Computed values

Formula; Space group; Case; Method; Remark; Result
ZrWN; P4/nmm; -; optPBE-vdW; -; electronic density of states near the Fermi level (within about 0.4 eV) 0.902 states/eV per atom
MgRhSb; F-43m; Ca dopant on a Mg site, 1/8 substitution; DFT-PBEsol; -; substitutional energy -0.21 eV
La2AsSe; P4/mmm; (110) surface plane, 15.2 Å thick; DFT-PBEsol; -; calculated energy gap 0.00 eV
RbLiZnO2; I-4m2; -; DFT (LDA); -; formation energy per atom -1.86 eV atom⁻¹
Sn6SSe5; C2/m; (010) surface plane, 12.6 Å thick; DFT (LDA); doubtful: it includes the strain energy of another functional's geometry; γ_surf 0.49 J/m^2
Rb2PdH2; I4/mmm; (001) surface, 12.7 Å film; DFT (r2SCAN); -; calculated energy gap 1.45 eV
YVSe4; I4_1/a; -; vdW-DF; -; calculated energy gap 0.24 eV
ScAsSe; Pnma; (001) surface plane, 9.0 Å thick; DFT (LDA); doubtful: it includes the strain energy of another functional's geometry; γ_surf 0.88 J/m^2
In3Ga2P4As; Cm; neutral missing P atom (site 2 of 4), 30-site supercell; DFT (r2SCAN); -; "calculated largest eigenvalue gap in the neighborhood of the Fermi level 0.906 eV; calculated HOMO-LUMO gap 0.000 eV"
L12 Fe3Pt; Pm-3m; Au dopant on a Fe site, 1/24 substitution; BEEF-vdW; doubtful; net spin magnetization integrated over the cell 63.8 μB
Sc5Ru4Rh; P4/mmm; (110) surface plane, 4.5 Å thick; DFT (r2SCAN); -; calculated energy gap 0.00 eV
Fr2PtH4; I4/mmm; -; DD-RSH-CAM; -; "calculated largest eigenvalue gap in the neighborhood of the Fermi level 4.938 eV; calculated HOMO-LUMO gap 4.938 eV"
YPtPdIn; F-43m; -; DFT-PBEsol; -; cell volume per atom 18.8 Å^3/atom
Ti3Te2; I4/mmm; neutral missing Ti atom (10-fold site), 45-atom supercell, Ti-rich conditions; mBEEF; doubtful: it includes the strain energy of another functional's geometry; E_form 2.29 eV
ZrMnRh2; Fm-3m; neutral antisite Rh on the Zr sublattice, 32-site supercell; DFT (r2SCAN); -; "electronic density of states near the Fermi level (within about 0.4 eV) 0.382 states/eV per atom; spin polarisation of the electronic states near the Fermi level -4.22 %; net spin magnetization integrated over the cell 40.97 μB; maximum spin magnetic moment on a single atom 4.195 μB"
Zn3Al2Se6; R3; Bi dopant on a Se site (site 1 of 4), 1/24 substitution; DFT (r2SCAN); -; "net spin magnetization integrated over the cell 1 μB; maximum spin magnetic moment on a single atom 0.222 μB"
Cu2HgSnS4; I-42m; Pb substituting for Sn, 1 in 4; DFT-PBEsol; -; substitutional energy 0.86 eV
CdAl2S3Se; P1; -; r2SCANh; -; "calculated largest eigenvalue gap in the neighborhood of the Fermi level 3.671 eV; calculated HOMO-LUMO gap 3.671 eV"
alpha-chromium; -; substitutional Y atom, 1/32 substitution; HSEsol; -; electronic density of states near the Fermi level (within about 0.4 eV) 0.432 states/eV per atom
B2 PdAl; Pm-3m; Hf dopant on a Pd site, 6.25% Hf-doped; DFT-PBEsol; -; electronic density of states near the Fermi level (within about 0.4 eV) 0.426 states/eV per atom
InAl3As3Sb; Cm; (010) surface, 4.2 Å film; hybrid DFT (HSE06); -; "average distance from each atom to its closest neighbor 2.453 Å; slab thickness between the outermost nuclei 3.221 Å; separation of the closest pair of atoms 2.389 Å"
Ag2SiTe3; Imm2; -; DFT-PBEsol; -; formation energy per atom -0.01 eV atom⁻¹
Ta2W; I4/mmm; (001) surface plane, 9.8 Å thick; DFT (r2SCAN); -; electronic density of states near the Fermi level (within about 0.2 eV) 0.636 states/eV per atom
CaMg2Au2; P4/mmm; neutral Ca-on-Au antisite, 30-atom cell; hybrid DFT (HSE06); -; electronic density of states near the Fermi level (within about 0.4 eV) 0.410 states/eV per atom